Computed values

r2SCAN predicts that GaSc2Te (space group P6_3/mmc) has an incompressibility of 70 GPa.

r2SCAN+U predicts that Ni(IO3)2 (space group P21) has an incompressibility of 39 GPa.

r2SCAN+rVV10 predicts that PbBaS2 (space group P2_1/c) has an incompressibility of 34 GPa.

r2SCAN gives Al12Cd4BaSe9S12 (space group Fmm2) an incompressibility of 31 GPa.

r2SCAN gives PtHfGe (space group P6_3mc) an incompressibility of 160 GPa.

r2SCAN gives LiRbO2 (space group Pnma) an incompressibility of 44 GPa.

r2SCAN gives La3KTe4 (space group R-3m) an incompressibility of 37 GPa.

r2SCAN gives vanadium pentoxide (space group P-4m2) an incompressibility of 71 GPa. Experimentally, V2O5 (Pmmn) has a bulk modulus of 50 GPa.

r2SCAN predicts that TiSr2GeO6 (space group P4/mmm) has an incompressibility of 190 GPa.

r2SCAN predicts that GeIr2O6 (space group P4_2/mnm) has an incompressibility of 279 GPa.

r2SCAN+U gives Ba4Mn3TiP8O28 (space group P1) an incompressibility of 63 GPa.

r2SCAN+rVV10 gives Ac2SiO4Te (space group Pbcm) an incompressibility of 105 GPa.

r2SCAN+rVV10 predicts that AlPbSbO6 (space group P312) has an incompressibility of 69 GPa.

r2SCAN+rVV10 gives Al2SrSi4S12 (space group P4/mcc) an incompressibility of 23 GPa.

r2SCAN+rVV10 gives Zr2Y2Na2N5 (space group P-3m1) an incompressibility of 87 GPa.

r2SCAN predicts that Sr5Sn2P6 (space group Pbam) has an incompressibility of 48 GPa.